Compound, Symmetry, System, Functional, Remark, Maximum zone-center phonon frequency (no LO-TO splitting) [cm-1]
tetragonal Li2GeMoN4, I-4, "biaxial ε_∥ = +1%, (001) plane", PBEsol, without LO-TO splitting, 911
tetragonal BaSrWMoO8, I-4, -, r2SCAN, without LO-TO splitting, 940